First-principles data

crystal & system & functional & remark & result \\
\hline
amorphous In-Ga-Zn oxide (In:Ga:Zn = 2:1:3) & 13 O atoms (those within 4 Å of the defect) at interstitial H (charge -1; as H on metal; nearest metals Zn at 1.6 Å, In at 1.9 Å, Zn at 2.4 Å, Zn at 2.5 Å and Ga at 2.9 Å) & r2SCAN & not checked against measurements; a learned potential made the glass; usually not the lowest form at this charge; without the cell's charged background, about 0.2 eV higher per unit of positive charge & mean initial-state ΔE_B(O 1s) relative to the same atoms with no defect -0.12 eV \\
amorphous In-Ga oxide (In:Ga = 1:2) & 13 O atoms (those within 4 Å of the defect) at an O vacancy holding one H (charge +1; as H on metal; the missing O was bonded to 3 Ga; nearest metals Ga at 1.6 Å, Ga at 2.8 Å, Ga at 2.9 Å, In at 3.1 Å and Ga at 3.5 Å) & r2SCAN & not checked against measurements; a learned potential made the glass; without the cell's charged background, about 0.2 eV higher per unit of positive charge & mean initial-state ΔE_B(O 1s) relative to the same atoms with no defect -0.02 eV \\
amorphous In-Ga-Zn oxide (In:Ga:Zn = 1:2:1) & 13 O atoms (those within 4 Å of the defect) at an O vacancy (charge +2; the missing O was bonded to 1 In, 1 Ga and 1 Zn; nearest metals Zn at 2.4 Å, Ga at 2.8 Å, In at 2.9 Å, Ga at 3.1 Å and Ga at 3.2 Å) & r2SCAN & not checked against measurements; a learned potential made the glass; without the cell's charged background, about 0.2 eV higher per unit of positive charge & mean initial-state ΔE_B(O 1s) relative to the same atoms with no defect 0.24 eV \\
a-GaZnO (Ga:Zn = 5:1) & 12 O atoms (those within 4 Å of the defect) at interstitial H (charge -1; as H on metal; nearest metals Ga at 1.6 Å, Ga at 2.7 Å, Ga at 3.2 Å, Ga at 3.2 Å and Zn at 3.4 Å) & r2SCAN & not checked against measurements; a learned potential made the glass; usually not the lowest form at this charge; includes a lasting rearrangement of the glass; without the cell's charged background, about 0.2 eV higher per unit of positive charge & mean initial-state ΔE_B(O 1s) relative to the same atoms with no defect -0.19 eV \\
amorphous InGaZnO_x (In/Ga/Zn molar ratio 3/1/1) & 13 O atoms (those within 4 Å of the defect) at interstitial H (charge -1; as H on metal; nearest metals In at 1.8 Å, In at 2.0 Å, Ga at 3.2 Å, Zn at 3.3 Å and Ga at 3.5 Å) & r2SCAN & not checked against measurements; a learned potential made the glass; usually not the lowest form at this charge; without the cell's charged background, about 0.2 eV higher per unit of positive charge & mean initial-state ΔE_B(O 1s) relative to the same atoms with no defect -0.12 eV \\
amorphous In-Ga-Zn oxide (In:Ga:Zn = 1:3:2) & 17 non-hydroxyl O atoms (those within 4 Å of the defect) at an O vacancy holding two H (charge +2; as one H on metal and a hydroxyl; the missing O was bonded to 1 Ga and 3 Zn; nearest metals Zn at 1.8 Å, Zn at 1.9 Å, Ga at 2.2 Å, Zn at 2.9 Å and Ga at 3.3 Å) & r2SCAN & not checked against measurements; a learned potential made the glass; without the cell's charged background, about 0.2 eV higher per unit of positive charge & mean initial-state ΔE_B(O 1s) relative to the same atoms with no defect 0.14 eV \\
amorphous Ga-Zn oxide (Ga:Zn = 1:5) & 12 non-hydroxyl O atoms (those within 4 Å of the defect) at interstitial H (charge +1; as a hydroxyl; nearest metals Zn at 2.4 Å, Zn at 2.5 Å, Zn at 2.6 Å, Zn at 2.8 Å and Zn at 2.8 Å) & r2SCAN & not checked against measurements; a learned potential made the glass; without the cell's charged background, about 0.2 eV higher per unit of positive charge & mean initial-state ΔE_B(O 1s) relative to the same atoms with no defect 0.10 eV \\
amorphous InGaZnO_x (In/Ga/Zn molar ratio 1/1/4) & 11 O atoms (those within 4 Å of the defect) at an O vacancy holding one H (charge +1; as H on metal; the missing O was bonded to 1 In, 1 Ga and 2 Zn; nearest metals Ga at 1.8 Å, Zn at 2.0 Å, In at 2.5 Å, Zn at 2.6 Å and Ga at 3.2 Å) & r2SCAN & not checked against measurements; a learned potential made the glass; without the cell's charged background, about 0.2 eV higher per unit of positive charge & mean initial-state ΔE_B(O 1s) relative to the same atoms with no defect 0.16 eV \\
a-InZnO (In:Zn = 1:1) & 14 non-hydroxyl O atoms (those within 4 Å of the defect) at interstitial H (charge +1; as a hydroxyl; nearest metals Zn at 2.2 Å, In at 2.6 Å, In at 2.7 Å, In at 2.7 Å and In at 2.9 Å) & r2SCAN & not checked against measurements; a learned potential made the glass; without the cell's charged background, about 0.2 eV higher per unit of positive charge & mean initial-state ΔE_B(O 1s) relative to the same atoms with no defect 0.02 eV \\
a-InGaO (In:Ga = 1:5) & 15 O atoms (those within 4 Å of the defect) at an O vacancy holding one H (charge -1; as H on metal; the missing O was bonded to 3 Ga; nearest metals Ga at 1.8 Å, Ga at 1.8 Å, Ga at 2.0 Å, Ga at 3.3 Å and Ga at 3.6 Å) & r2SCAN & not checked against measurements; a learned potential made the glass; metals trap two of the electrons, and in HSE06 such forms are almost never as stable as charge +1; without the cell's charged background, about 0.2 eV higher per unit of positive charge & mean initial-state ΔE_B(O 1s) relative to the same atoms with no defect -0.15 eV \\
amorphous In-Zn oxide (In:Zn = 1:2) & 84 O atoms, defect-free, quenched sample 6 & r2SCAN & not checked against measurements; a learned potential made the glass & mean initial-state O 1s core-level shift (CLS) of the 3 sites with 2 In and 1 Zn nearest neighbours, relative to the mean binding energy of all O sites -0.25 eV; mean initial-state O 1s core-level shift (CLS) of the 31 sites with 2 In and 2 Zn nearest neighbours, relative to the mean binding energy of all O sites 0.05 eV; mean initial-state O 1s core-level shift (CLS) of the 5 sites with 3 In and 1 Zn nearest neighbours, relative to the mean binding energy of all O sites -0.15 eV; mean initial-state O 1s core-level shift (CLS) of the 3 sites with 1 In and 2 Zn nearest neighbours, relative to the mean binding energy of all O sites -0.08 eV; mean initial-state O 1s core-level shift (CLS) of the 28 sites with 1 In and 3 Zn nearest neighbours, relative to the mean binding energy of all O sites 0.07 eV; site-averaged O 1s binding energy shift ΔE_B neglecting final-state effects for the 7 atoms with a first coordination shell of 4 Zn, relative to the overall O average -0.02 eV \\
amorphous InGaZnO_x (In/Ga/Zn molar ratio 3/2/1) & 14 O atoms (those within 4 Å of the defect) at an O vacancy (charge +2; the missing O was bonded to 1 In, 2 Ga and 1 Zn; nearest metals Zn at 2.4 Å, Ga at 2.5 Å, In at 2.8 Å, Ga at 2.9 Å and Ga at 3.5 Å) & r2SCAN & not checked against measurements; a learned potential made the glass; without the cell's charged background, about 0.2 eV higher per unit of positive charge & mean initial-state ΔE_B(O 1s) relative to the same atoms with no defect 0.16 eV \\
a-InZnO (In:Zn = 2:1) & 13 O atoms (those within 4 Å of the defect) at an O vacancy holding one H (charge +1; as H on metal; the missing O was bonded to 3 In and 1 Zn; nearest metals In at 2.1 Å, Zn at 2.4 Å, In at 2.6 Å, In at 2.7 Å and In at 3.0 Å) & r2SCAN & not checked against measurements; a learned potential made the glass; includes a lasting rearrangement of the glass; without the cell's charged background, about 0.2 eV higher per unit of positive charge & mean initial-state ΔE_B(O 1s) relative to the same atoms with no defect 0.26 eV \\
amorphous In-Ga-Zn oxide (In:Ga:Zn = 1:3:6) & 19 O atoms (those within 4 Å of the defect) at an O vacancy with one H 3.7 Å away (charge -1; as H on metal; the missing O was bonded to 1 Ga and 3 Zn; the metals nearest to the vacant site are Ga at 1.3 Å, Ga at 1.7 Å, Zn at 2.3 Å, Zn at 3.3 Å and Zn at 3.4 Å) & r2SCAN & not checked against measurements; a learned potential made the glass; metals trap two of the electrons, and in HSE06 such forms are almost never as stable as charge +1; without the cell's charged background, about 0.2 eV higher per unit of positive charge & mean initial-state ΔE_B(O 1s) relative to the same atoms with no defect -0.04 eV \\